DFT (PBEsol) predicts that B substituting for C in CaZnC2O6 (R-3) (1 in 8) has a substitution energy of -0.58 eV.